Task: estimate the PBEsol on HSE06 geometries result for Rh on In's site in bixbyite In2O3 (Ia-3) (charge +2, spin 1, on the In site with 6 O at a mean 2.18 Å, about Ci symmetry, nucleus: In with 6 O at 2.10 to 2.27 Å, 3.87 Å from the atom with the most spin, mean of 2 alike).
Answer: quadrupole coupling eQVzz/h of ¹¹⁵In -148 MHz and net spin on the atom (in its Voronoi cell) 0.002 electrons

Task: estimate the HSE06 result for a defect pair of Mg substituting for Ga and In substituting for Ga in wurtzite gallium(III) nitride (charge 0, spin 1/2, about C1 symmetry, nucleus: In with 4 N at 2.07 to 2.13 Å, part of the defect, 4.6 Å from the atom with the most spin) (remark: may not be the lowest state of this charge; the cell is far too small for this state; sensitive to the k-mesh).
Answer: quadrupole coupling eQVzz/h of ¹¹⁵In -92.7 MHz, field-gradient asymmetry η 0.52, net spin on the atom (in its Voronoi cell) -0.001 electrons, net s spin on the atom (in its PAW sphere) -0.002 electrons, net p spin on the atom (in its PAW sphere) 0.001 electrons and net d spin on the atom (in its PAW sphere) 0.003 electrons

Q: What does r2SCAN on HSE06 geometries give for a defect pair of In substituting for Sn and Al substituting for Sn in rutile stannic oxide (P42/mnm, tetragonal) (charge -1, spin 1/2, about Cs symmetry, nucleus: In with 6 O at 2.11 to 2.31 Å, part of the defect, 2.31 Å from the atom with the most spin)?
A: The quadrupole coupling eQVzz/h of ¹¹⁵In is 152 MHz and the net spin on the atom (in its Voronoi cell) is -0.005 electrons.

Task: estimate the DD-PBE0 on HSE06 geometries result for W on In's site next to a vacancy of Ga in InGaZnO4 (P2/m) (Ga and Zn ordered in rows, charge -1, spin 1/2, on the In site with 6 O at a mean 2.19 Å, about C1 symmetry, nucleus: In with 6 O at 2.12 to 2.26 Å, 3.34 Å from the atom with the most spin) (remark: sensitive to the k-mesh).
Answer: quadrupole coupling eQVzz/h of ¹¹⁵In 216 MHz and net spin on the atom (in its Voronoi cell) 0.013 electrons